Relaxed structures from a DFT study of NO adsorbed on α-cristobalite SiO2(101) with 4.9 F per nm²

They can include metastable forms and reference structures, such as a clean host or a free molecule. Learned potentials proposed many of the starting structures, and made any amorphous part.

A slab (F8H8NO57Si32, net moment 1 μB), relaxed in r2SCAN+rVV10 with the first 40 atoms held:
106
Lattice="12.8567 0 0 -2.0524 12.6918 0 0 0 25" pbc="T T F"
H 7.08 2.814 5
H 3.353 5.987 5
H -0.375 9.16 5
H 8.755 12.333 5
H 1.73 0.184 5.474
H 10.859 3.357 5.474
H 7.132 6.53 5.474
H 3.405 9.703 5.474
O 5.86 1.102 6.332
O 2.133 4.275 6.332
O 11.262 7.448 6.332
O 7.535 10.621 6.332
Si 6.589 2.542 6.355
Si 2.862 5.715 6.355
Si -0.866 8.888 6.355
Si 8.264 12.061 6.355
Si 2.254 0.294 6.843
O 9.267 0.518 6.773
Si 11.383 3.467 6.843
O 5.539 3.691 6.773
Si 7.656 6.64 6.843
O 1.812 6.864 6.773
Si 3.929 9.813 6.843
O 10.941 10.037 6.773
O 0 2.816 6.898
O 9.129 5.989 6.898
O 5.402 9.162 6.898
O 1.675 12.335 6.898
Si 5.232 0.017 7.345
O 2.383 1.84 7.29
Si 1.505 3.19 7.345
O 11.512 5.013 7.29
Si 10.634 6.363 7.345
O 7.785 8.186 7.29
Si 6.907 9.536 7.345
O 4.058 11.358 7.29
O 7.806 2.577 7.414
O 4.078 5.75 7.414
O 0.351 8.923 7.414
O 9.48 12.096 7.414
Si 9.104 1.718 7.845
Si 5.376 4.892 7.846
Si 1.648 8.065 7.844
Si 10.778 11.237 7.845
O 10.408 2.674 7.866
O 6.681 5.846 7.865
O 2.953 9.018 7.866
O -0.774 12.192 7.865
O 5.263 0.648 8.833
O 1.537 3.821 8.832
O 10.669 6.993 8.833
O 6.94 10.164 8.834
O 8.904 1.122 9.33
O 5.175 4.301 9.332
O 1.438 7.473 9.329
O 10.578 10.642 9.331
Si 4.717 0.359 10.323
O 0.254 2.097 10.312
Si 0.995 3.533 10.323
O 9.402 5.27 10.325
Si 10.132 6.71 10.328
O 5.682 8.429 10.322
Si 6.4 9.875 10.326
O 1.935 11.609 10.307
O -0.052 4.684 10.746
O 9.083 7.859 10.749
O 5.345 11.02 10.747
Si 9.521 1.266 10.818
O 3.662 1.5 10.751
Si 5.795 4.436 10.82
O 3.546 6.968 10.84
Si 2.072 7.617 10.809
Si -1.659 10.79 10.818
O 10.994 0.609 10.877
O 7.274 3.791 10.865
O -0.187 10.13 10.874
O 9.665 2.817 11.244
O 2.209 9.166 11.244
O -1.515 12.342 11.239
Si 12.5 0.984 11.302
Si 8.777 4.156 11.305
O 5.928 5.984 11.263
Si 5.044 7.325 11.307
Si 1.319 10.503 11.301
O 5.937 0.396 11.378
O 2.216 3.571 11.374
O 11.355 6.756 11.38
O 7.622 9.927 11.379
O 8.543 0.484 11.829
Si 3.512 2.718 11.803
O 4.835 3.63 11.826
Si -0.204 5.898 11.797
O 1.109 6.828 11.832
Si 8.919 9.074 11.801
O 10.225 10.012 11.835
Si 5.185 12.236 11.797
F 12.529 1.555 12.766
F 8.798 4.72 12.772
F 5.056 7.913 12.765
F 1.349 11.078 12.764
F 3.297 2.141 13.244
F -0.408 5.327 13.242
F 8.705 8.496 13.242
F 4.975 11.662 13.239
N 3.228 5.53 13.711
O 2.951 6.062 14.686

A slab (F8H8NO57Si32, net moment 1 μB), relaxed in r2SCAN+rVV10 with the first 40 atoms held:
106
Lattice="12.8567 0 0 -2.0524 12.6918 0 0 0 25" pbc="T T F"
H 7.08 2.814 5
H 3.353 5.987 5
H -0.375 9.16 5
H 8.755 12.333 5
H 1.73 0.184 5.474
H 10.859 3.357 5.474
H 7.132 6.53 5.474
H 3.405 9.703 5.474
O 5.86 1.102 6.332
O 2.133 4.275 6.332
O 11.262 7.448 6.332
O 7.535 10.621 6.332
Si 6.589 2.542 6.355
Si 2.862 5.715 6.355
Si -0.866 8.888 6.355
Si 8.264 12.061 6.355
Si 2.254 0.294 6.843
O 9.267 0.518 6.773
Si 11.383 3.467 6.843
O 5.539 3.691 6.773
Si 7.656 6.64 6.843
O 1.812 6.864 6.773
Si 3.929 9.813 6.843
O 10.941 10.037 6.773
O 0 2.816 6.898
O 9.129 5.989 6.898
O 5.402 9.162 6.898
O 1.675 12.335 6.898
Si 5.232 0.017 7.345
O 2.383 1.84 7.29
Si 1.505 3.19 7.345
O 11.512 5.013 7.29
Si 10.634 6.363 7.345
O 7.785 8.186 7.29
Si 6.907 9.536 7.345
O 4.058 11.358 7.29
O 7.806 2.577 7.414
O 4.078 5.75 7.414
O 0.351 8.923 7.414
O 9.48 12.096 7.414
Si 9.104 1.718 7.846
Si 5.376 4.892 7.844
Si 1.649 8.064 7.845
Si 10.778 11.237 7.845
O 10.408 2.673 7.866
O 6.68 5.846 7.866
O 2.953 9.019 7.865
O -0.775 12.192 7.865
O 5.265 0.648 8.832
O 1.54 3.819 8.834
O 10.666 6.992 8.833
O 6.937 10.168 8.833
O 8.902 1.127 9.332
O 5.167 4.3 9.329
O 1.448 7.469 9.331
O 10.578 10.642 9.33
Si 4.72 0.36 10.322
O 0.268 2.097 10.324
Si 1 3.537 10.327
O 9.405 5.258 10.319
Si 10.125 6.703 10.325
O 5.659 8.438 10.307
Si 6.39 9.879 10.323
O 1.926 11.616 10.309
O 3.672 1.511 10.743
O -0.049 4.687 10.748
O 9.071 7.849 10.746
Si 9.521 1.264 10.821
O 7.271 3.795 10.847
Si 5.798 4.445 10.811
Si 2.067 7.617 10.818
Si -1.663 10.786 10.819
O 5.336 11.021 10.751
O 10.998 0.617 10.868
O 3.538 6.958 10.876
O -0.19 10.128 10.878
O 5.934 5.994 11.244
O 2.21 9.17 11.239
O -1.519 12.337 11.244
Si 12.502 0.983 11.305
O 9.655 2.812 11.261
Si 8.771 4.154 11.307
Si 5.045 7.331 11.302
Si 1.316 10.504 11.301
O 5.938 0.397 11.376
O 2.221 3.58 11.382
O 11.345 6.753 11.38
O 7.61 9.915 11.379
O 8.557 0.463 11.827
Si 3.52 2.725 11.796
O 4.831 3.657 11.831
Si -0.212 5.901 11.801
O 1.092 6.839 11.835
Si 8.911 9.064 11.797
O 10.216 10.004 11.829
Si 5.184 12.239 11.804
F 12.525 1.549 12.772
F 8.789 4.742 12.765
F 5.075 7.906 12.764
F 1.348 11.077 12.765
F 3.32 2.15 13.241
F -0.426 5.322 13.241
F 8.701 8.489 13.239
F 4.971 11.66 13.244
N 6.899 2.312 13.733
O 6.522 2.715 14.736

A slab (F8H8NO57Si32, net moment 1 μB), relaxed in r2SCAN+rVV10 with the first 40 atoms held:
106
Lattice="12.8567 0 0 -2.0524 12.6918 0 0 0 25" pbc="T T F"
H 7.08 2.814 5
H 3.353 5.987 5
H -0.375 9.16 5
H 8.755 12.333 5
H 1.73 0.184 5.474
H 10.859 3.357 5.474
H 7.132 6.53 5.474
H 3.405 9.703 5.474
O 5.86 1.102 6.332
O 2.133 4.275 6.332
O 11.262 7.448 6.332
O 7.535 10.621 6.332
Si 6.589 2.542 6.355
Si 2.862 5.715 6.355
Si -0.866 8.888 6.355
Si 8.264 12.061 6.355
Si 2.254 0.294 6.843
O 9.267 0.518 6.773
Si 11.383 3.467 6.843
O 5.539 3.691 6.773
Si 7.656 6.64 6.843
O 1.812 6.864 6.773
Si 3.929 9.813 6.843
O 10.941 10.037 6.773
O 0 2.816 6.898
O 9.129 5.989 6.898
O 5.402 9.162 6.898
O 1.675 12.335 6.898
Si 5.232 0.017 7.345
O 2.383 1.84 7.29
Si 1.505 3.19 7.345
O 11.512 5.013 7.29
Si 10.634 6.363 7.345
O 7.785 8.186 7.29
Si 6.907 9.536 7.345
O 4.058 11.358 7.29
O 7.806 2.577 7.414
O 4.078 5.75 7.414
O 0.351 8.923 7.414
O 9.48 12.096 7.414
Si 9.103 1.718 7.844
Si 5.376 4.891 7.845
Si 1.649 8.064 7.845
Si 10.778 11.238 7.846
O 10.408 2.672 7.866
O 6.68 5.846 7.865
O 2.953 9.019 7.865
O -0.774 12.192 7.865
O 5.267 0.646 8.834
O 1.538 3.818 8.834
O 10.664 6.994 8.833
O 6.939 10.167 8.832
O 8.893 1.126 9.329
O 5.176 4.296 9.331
O 1.449 7.469 9.33
O 10.577 10.647 9.332
Si 4.727 0.365 10.327
O 0.275 2.085 10.321
Si 0.996 3.53 10.326
O 9.385 5.265 10.308
Si 10.117 6.707 10.323
O 5.654 8.444 10.312
Si 6.395 9.88 10.322
O 1.943 11.617 10.324
O 3.678 1.515 10.747
O -0.058 4.677 10.745
O 9.063 7.849 10.749
O 5.347 11.031 10.743
O 10.998 0.622 10.845
Si 9.525 1.272 10.81
Si 5.794 4.445 10.818
Si 2.065 7.613 10.819
Si -1.661 10.783 10.821
O 7.265 3.785 10.877
O 3.537 6.955 10.879
O -0.183 10.136 10.867
O 9.662 2.821 11.242
O 5.938 5.997 11.238
O 2.209 9.165 11.243
Si 12.497 0.98 11.308
Si 8.772 4.158 11.302
Si 5.044 7.331 11.302
Si 1.321 10.503 11.305
O -1.528 12.331 11.261
O 5.948 0.408 11.382
O 2.215 3.58 11.38
O 11.336 6.742 11.379
O 7.614 9.918 11.376
O 8.559 0.484 11.831
Si 3.515 2.728 11.801
O 4.819 3.667 11.835
Si -0.219 5.892 11.797
O 1.086 6.832 11.829
Si 8.912 9.066 11.804
O 10.233 9.98 11.827
Si 5.195 12.245 11.796
F 12.512 1.568 12.766
F 8.803 4.731 12.765
F 5.075 7.902 12.767
F 1.344 11.068 12.772
F 3.302 2.149 13.24
F -0.428 5.316 13.238
F 8.697 8.486 13.243
F 4.995 11.671 13.241
N 8.589 11.854 13.719
O 8.197 12.331 14.683

A slab (F8H8NO57Si32, net moment 1 μB), relaxed in r2SCAN+rVV10 with the first 40 atoms held:
106
Lattice="12.8567 0 0 -2.0524 12.6918 0 0 0 25" pbc="T T F"
H 7.08 2.814 5
H 3.353 5.987 5
H -0.375 9.16 5
H 8.755 12.333 5
H 1.73 0.184 5.474
H 10.859 3.357 5.474
H 7.132 6.53 5.474
H 3.405 9.703 5.474
O 5.86 1.102 6.332
O 2.133 4.275 6.332
O 11.262 7.448 6.332
O 7.535 10.621 6.332
Si 6.589 2.542 6.355
Si 2.862 5.715 6.355
Si -0.866 8.888 6.355
Si 8.264 12.061 6.355
Si 2.254 0.294 6.843
O 9.267 0.518 6.773
Si 11.383 3.467 6.843
O 5.539 3.691 6.773
Si 7.656 6.64 6.843
O 1.812 6.864 6.773
Si 3.929 9.813 6.843
O 10.941 10.037 6.773
O 0 2.816 6.898
O 9.129 5.989 6.898
O 5.402 9.162 6.898
O 1.675 12.335 6.898
Si 5.232 0.017 7.345
O 2.383 1.84 7.29
Si 1.505 3.19 7.345
O 11.512 5.013 7.29
Si 10.634 6.363 7.345
O 7.785 8.186 7.29
Si 6.907 9.536 7.345
O 4.058 11.358 7.29
O 7.806 2.577 7.414
O 4.078 5.75 7.414
O 0.351 8.923 7.414
O 9.48 12.096 7.414
Si 9.104 1.718 7.846
Si 5.376 4.892 7.845
Si 1.649 8.064 7.845
Si 10.778 11.238 7.846
O 10.408 2.674 7.866
O 6.68 5.846 7.865
O 2.953 9.019 7.865
O -0.774 12.192 7.865
O 5.263 0.644 8.834
O 1.54 3.827 8.83
O 10.665 6.99 8.834
O 6.934 10.168 8.832
O 8.908 1.124 9.333
O 5.172 4.297 9.329
O 1.445 7.47 9.33
O 10.576 10.651 9.334
Si 4.708 0.37 10.324
O 0.236 2.102 10.281
Si 0.976 3.539 10.313
O 9.354 5.286 10.315
Si 10.104 6.718 10.322
O 5.621 8.456 10.303
Si 6.373 9.886 10.317
O 1.914 11.626 10.323
O 3.664 1.528 10.732
O -0.072 4.693 10.728
O 9.068 7.882 10.729
O 5.334 11.049 10.729
Si 9.511 1.282 10.826
Si 5.776 4.454 10.821
Si 2.049 7.62 10.822
Si -1.676 10.804 10.827
O 10.982 0.628 10.912
O 7.245 3.791 10.897
O 3.519 6.959 10.894
O -0.206 10.143 10.898
O 9.646 2.836 11.241
O 5.923 6.009 11.232
O 2.192 9.173 11.241
O -1.529 12.357 11.247
Si 12.497 1.007 11.303
Si 8.753 4.171 11.309
Si 5.028 7.341 11.302
Si 1.304 10.512 11.313
O 5.923 0.412 11.385
O 2.18 3.569 11.385
O 11.316 6.745 11.387
O 7.583 9.913 11.38
O 8.53 0.501 11.837
Si 3.493 2.732 11.796
O 4.787 3.686 11.832
Si -0.235 5.896 11.793
O 1.064 6.843 11.83
Si 8.895 9.081 11.8
O 10.193 10.03 11.835
Si 5.173 12.251 11.795
F 12.565 1.623 12.747
F 8.794 4.74 12.774
F 5.073 7.915 12.765
F 1.347 11.078 12.779
F 3.292 2.142 13.232
F -0.437 5.305 13.229
F 8.7 8.471 13.229
F 4.967 11.663 13.232
N 8.234 11.427 14.031
O 9.085 12.19 14.121

A slab (F8H8NO57Si32, net moment 1 μB), relaxed in r2SCAN+rVV10 with the first 40 atoms held:
106
Lattice="12.8567 0 0 -2.0524 12.6918 0 0 0 25" pbc="T T F"
H 7.08 2.814 5
H 3.353 5.987 5
H -0.375 9.16 5
H 8.755 12.333 5
H 1.73 0.184 5.474
H 10.859 3.357 5.474
H 7.132 6.53 5.474
H 3.405 9.703 5.474
O 5.86 1.102 6.332
O 2.133 4.275 6.332
O 11.262 7.448 6.332
O 7.535 10.621 6.332
Si 6.589 2.542 6.355
Si 2.862 5.715 6.355
Si -0.866 8.888 6.355
Si 8.264 12.061 6.355
Si 2.254 0.294 6.843
O 9.267 0.518 6.773
Si 11.383 3.467 6.843
O 5.539 3.691 6.773
Si 7.656 6.64 6.843
O 1.812 6.864 6.773
Si 3.929 9.813 6.843
O 10.941 10.037 6.773
O 0 2.816 6.898
O 9.129 5.989 6.898
O 5.402 9.162 6.898
O 1.675 12.335 6.898
Si 5.232 0.017 7.345
O 2.383 1.84 7.29
Si 1.505 3.19 7.345
O 11.512 5.013 7.29
Si 10.634 6.363 7.345
O 7.785 8.186 7.29
Si 6.907 9.536 7.345
O 4.058 11.358 7.29
O 7.806 2.577 7.414
O 4.078 5.75 7.414
O 0.351 8.923 7.414
O 9.48 12.096 7.414
Si 9.104 1.718 7.845
Si 5.376 4.891 7.844
Si 1.65 8.064 7.846
Si 10.778 11.238 7.844
O 10.408 2.673 7.866
O 6.68 5.846 7.865
O 2.953 9.021 7.865
O -0.774 12.191 7.865
O 5.263 0.645 8.834
O 1.535 3.82 8.833
O 10.665 6.993 8.833
O 6.937 10.167 8.833
O 8.903 1.124 9.33
O 5.173 4.293 9.328
O 1.46 7.469 9.332
O 10.568 10.645 9.329
Si 4.706 0.38 10.324
O 0.236 2.114 10.319
Si 0.978 3.55 10.322
O 9.353 5.289 10.31
Si 10.102 6.72 10.32
O 5.627 8.467 10.315
Si 6.378 9.898 10.322
O 1.9 11.643 10.324
O 3.667 1.546 10.727
O -0.067 4.709 10.727
O 9.061 7.883 10.726
O 5.339 11.061 10.731
Si 9.512 1.284 10.82
Si 5.783 4.454 10.817
Si 2.055 7.631 10.829
Si -1.677 10.799 10.817
O 10.981 0.621 10.893
O 7.251 3.787 10.891
O 3.526 6.972 10.921
O -0.208 10.135 10.878
O 9.659 2.84 11.227
O 5.935 6.011 11.216
O 2.196 9.19 11.229
O -1.527 12.353 11.232
Si 12.49 0.996 11.309
Si 8.759 4.17 11.303
Si 5.042 7.343 11.31
Si 1.296 10.518 11.303
O 5.917 0.415 11.389
O 2.189 3.59 11.386
O 11.31 6.752 11.388
O 7.589 9.93 11.386
O 8.524 0.52 11.833
Si 3.498 2.746 11.795
O 4.795 3.695 11.835
Si -0.235 5.91 11.794
O 1.058 6.863 11.83
Si 8.897 9.083 11.793
O 10.196 10.03 11.832
Si 5.174 12.263 11.798
F 12.531 1.559 12.775
F 8.8 4.737 12.768
F 5.122 7.898 12.779
F 1.313 11.076 12.774
F 3.293 2.151 13.229
F -0.436 5.317 13.229
F 8.693 8.49 13.228
F 4.977 11.675 13.235
O 2.544 8.335 14.267
N 3.083 9.332 14.446
